First-principles data

| Compound | Space group | Method | Result |
|---|---|---|---|
| Y2Zr2O5Se2 | I4/mmm | r²SCAN | slope of Eg versus pressure -9.6 meV/GPa; calculated band gap volume deformation potential 1.17 eV; calculated direct-gap volume deformation potential aV 1.17 eV; hydrostatic bulk modulus 121 GPa |
| CaFe2(PO4)2(OH) | Pbam | r2SCAN+U | slope of Eg versus pressure -5.3 meV/GPa; calculated band gap volume deformation potential 0.57 eV; calculated direct-gap volume deformation potential aV 0.57 eV; logarithmic derivative of the magnetic moment with respect to volume 0.07; hydrostatic bulk modulus 108 GPa |
| La2AgAlS5 | Cmc2_1 | r²SCAN | slope of Eg versus pressure -22.4 meV/GPa; calculated band gap volume deformation potential 1.43 eV; calculated direct-gap volume deformation potential aV 1.16 eV; hydrostatic bulk modulus 64.1 GPa |
| CaLa2VO6 | R-3 | r2SCAN+U | slope of Eg versus pressure 2.5 meV/GPa; calculated band gap volume deformation potential -0.34 eV; calculated direct-gap volume deformation potential aV -0.75 eV; logarithmic derivative of the magnetic moment with respect to volume 0.28; hydrostatic bulk modulus 137 GPa |